{"compound": "AlZnCa₄ (110) surface", "space_group": "P4/mmm, tetragonal", "system": "13.0 Å film", "method": "DFT (LDA)", "remark": "doubtful: it includes the strain energy of another functional's geometry", "surface energy γ [J m-2]": 0.69}
{"compound": "Ga₂InAs₂Sb (010) surface", "space_group": "Cm, monoclinic", "system": "4.2 Å film", "method": "DFT-PBEsol", "surface energy γ [J m-2]": 0.47}
{"compound": "K2NaIrH6", "space_group": "Fm-3m", "system": "(110) surface, 11.3 Å film", "method": "DFT-r2SCAN", "surface energy γ [J m-2]": 0.50}
{"compound": "AlGa₄Sb₅ (100) surface", "space_group": "I-4m2, tetragonal", "system": "6.5 Å film", "method": "DFT-PBEsol", "surface energy γ [J m-2]": 0.60}
{"compound": "Pd₄Sc₂LaMg (11-20) surface", "space_group": "R-3m, rhombohedral", "system": "4.6 Å film", "method": "DFT-HSE06", "remark": "doubtful: it includes the strain energy of another functional's geometry", "surface energy γ [J m-2]": 1.08}
{"compound": "La₄SrSe₅ (110) surface", "space_group": "I4/mmm, tetragonal", "system": "12.1 Å film", "method": "r2SCAN+rVV10+SOC", "remark": "doubtful: it includes the strain energy of another functional's geometry", "surface energy γ [J m-2]": 0.71}
{"compound": "Sn₂In₂Ag₃ (110) surface", "space_group": "C2/m, monoclinic", "system": "9.0 Å film", "method": "rev-vdW-DF2", "remark": "doubtful: it includes the strain energy of another functional's geometry", "surface energy γ [J m-2]": 0.51}
{"compound": "BaAgSF", "space_group": "P4/nmm", "system": "(100) surface, 8.4 Å film", "method": "PET-OMat-S (machine-learned potential)", "surface energy γ [J m-2]": 0.51}
{"compound": "Ag₂SrTe₂ (10-11) surface", "space_group": "P-3m1, trigonal", "system": "7.1 Å film", "method": "N12", "remark": "doubtful: it includes the strain energy of another functional's geometry", "surface energy γ [J m-2]": 0.11}
{"compound": "Ir₅Ru (100) surface", "space_group": "Cmmm, orthorhombic", "system": "3.8 Å film", "method": "MACE-MPA-0 (machine-learned potential)", "surface energy γ [J m-2]": 2.77}
{"compound": "ThP2S6", "space_group": "P42/m", "system": "(100) surface, 13.9 Å film", "method": "PET-OMat-S+D3(BJ) (machine-learned potential)", "surface energy γ [J m-2]": 0.34}
{"compound": "Sc2C", "space_group": "P-3m1", "system": "(10-10) surface, 8.5 Å film", "method": "DFT-HSE06", "remark": "doubtful: it includes the strain energy of another functional's geometry", "surface energy γ [J m-2]": 1.63}
{"compound": "RhBiSe", "space_group": "P213", "system": "(001) surface, 9.4 Å film", "method": "MACE-MPA-0 (machine-learned potential)", "surface energy γ [J m-2]": 0.67}
{"compound": "Ga₂Zn₂Au₅ (100) surface", "space_group": "C2/m, monoclinic", "system": "13.8 Å film", "method": "DFT-PBEsol", "surface energy γ [J m-2]": 0.85}
{"compound": "GaNiLa₂Si₂ (100) surface", "space_group": "Imm2, orthorhombic", "system": "8.3 Å film", "method": "HSE03", "remark": "doubtful: it includes the strain energy of another functional's geometry", "surface energy γ [J m-2]": 1.31}
{"compound": "Zn₂AuTi (110) surface", "space_group": "F-43m, cubic", "system": "4.4 Å film", "method": "DFT-PBEsol", "surface energy γ [J m-2]": 1.36}
{"compound": "TaCoNi2", "space_group": "I-4m2", "system": "(100) surface, 7.2 Å film", "method": "SevenNet-l3i5 (machine-learned potential)", "surface energy γ [J m-2]": 2.14}
{"compound": "MoVF₆ (10-10) surface", "space_group": "R-3, rhombohedral", "system": "4.5 Å film", "method": "r2SCAN+rVV10", "remark": "doubtful: it includes the strain energy of another functional's geometry", "surface energy γ [J m-2]": 0.65}
{"compound": "Ga₃In₂NiY₃ (10-10) surface", "space_group": "P-62m, hexagonal", "system": "6.1 Å film", "method": "BEEF-vdW", "remark": "doubtful: it includes the strain energy of another functional's geometry", "surface energy γ [J m-2]": 0.91}
{"compound": "Ag₂SrGeSi (100) surface", "space_group": "I4mm, tetragonal", "system": "8.7 Å film", "method": "DFT-HSE06", "remark": "doubtful: it includes the strain energy of another functional's geometry", "surface energy γ [J m-2]": 0.94}
{"compound": "PdGd₂BaO₅ (101) surface", "space_group": "P4/mbm, tetragonal", "system": "4.4 Å film", "method": "SevenNet-0+D3(BJ) (machine-learned potential)", "surface energy γ [J m-2]": 1.27}
{"compound": "Ta₃HfC₂As₂ (11-20) surface", "space_group": "P3m1, trigonal", "system": "6.6 Å film", "method": "HISS", "remark": "doubtful: it includes the strain energy of another functional's geometry", "surface energy γ [J m-2]": 2.62}
{"compound": "SiN₂ (110) surface", "space_group": "Pa-3, cubic", "system": "4.7 Å film", "method": "WC", "remark": "doubtful: it includes the strain energy of another functional's geometry", "surface energy γ [J m-2]": 4.85}
{"compound": "Mg3ZnO4", "space_group": "Cm", "system": "(010) surface, 6.6 Å film", "method": "r2SCAN+D3(BJ)", "surface energy γ [J m-2]": 1.65}
{"compound": "Al₃RhRu₂ (10-10) surface", "space_group": "P-3m1, trigonal", "system": "14.6 Å film", "method": "mBEEF", "remark": "doubtful: it includes the strain energy of another functional's geometry", "surface energy γ [J m-2]": 2.88}
{"compound": "L12 Cu₃Pt (111) surface", "system": "4.2 Å film", "method": "PET-MAD-S 1.6 (machine-learned potential)", "surface energy γ [J m-2]": 1.69}
{"compound": "ZrRb₂Cl₄Br₂ (101) surface", "space_group": "I4/m, tetragonal", "system": "11.9 Å film", "method": "GAM", "remark": "doubtful: it includes the strain energy of another functional's geometry", "surface energy γ [J m-2]": 0.08}
{"compound": "Sn₂NiAuPd (11-20) surface", "space_group": "P3m1, trigonal", "system": "8.7 Å film", "method": "HISS", "remark": "doubtful: it includes the strain energy of another functional's geometry", "surface energy γ [J m-2]": 1.01}
{"compound": "AgCl (100) surface", "space_group": "P4₂/mnm, tetragonal", "system": "10.6 Å film", "method": "DFT (LDA)", "surface energy γ [J m-2]": 0.02}
{"compound": "MgNiP", "space_group": "P4/nmm", "system": "(100) surface, 7.5 Å film", "method": "SCAN+rVV10", "remark": "doubtful: it includes the strain energy of another functional's geometry", "surface energy γ [J m-2]": 1.29}
{"compound": "Zr₃Hf₂C₂N₃ (110) surface", "space_group": "I4/mmm, tetragonal", "system": "9.2 Å film", "method": "HSEsol", "remark": "doubtful: it includes the strain energy of another functional's geometry", "surface energy γ [J m-2]": 1.76}
{"compound": "Sn₂RhLa (001) surface", "space_group": "Cmcm, orthorhombic", "system": "6.9 Å film", "method": "HSE12", "remark": "doubtful: it includes the strain energy of another functional's geometry", "surface energy γ [J m-2]": 1.08}